{"formula": "PtCs₂Cl₃I₃", "sg": "R3m", "xc": "SevenNet-l3i5 (machine-learned potential)", "volume [Å³/atom]": 39.6}
{"formula": "Al₅PAs₄", "sg": "R3m", "xc": "rev-vdW-DF2", "direction-averaged hole mass m_h (harmonic mean) [m0]": 0.258}
{"formula": "Ta5NbW6", "sg": "Cm", "xc": "revPBE", "remark": "doubtful: it includes the strain energy of another functional's geometry", "energy relative to the composition-weighted average of NbW and TaW in their Amm2 forms [meV/atom]": -5.091}
{"formula": "ZnCd₃S₂Se₂", "sg": "Pmm2", "xc": "r2SCAN", "theoretical band gap [eV]": 1.31}
{"formula": "CoVB₂", "sg": "I4̄m2", "case": "(100) face, 5.9 Å thin film", "xc": "r2SCAN", "theoretical band gap [eV]": 0.00}
{"formula": "alpha-quartz SiO2", "sg": "P3221", "case": "(0001) surface, 16.3 Å film", "xc": "LDA", "electron affinity (EA) [eV]": 4.93, "experimental value": "SiO2 (phase not stated): electron affinity = 0.9 eV"}
{"formula": "In", "case": "(100) film, about 8 Å thick", "xc": "PBEsol", "remark": "doubtful", "electronic density of states near the Fermi level (within about 0.2 eV) [states/eV per atom]": 0.375}
{"formula": "Mg5S3Se2", "sg": "Cm", "case": "(010) surface, 8.2 Å film", "xc": "PBEsol", "surface energy [J/m^2]": 0.56}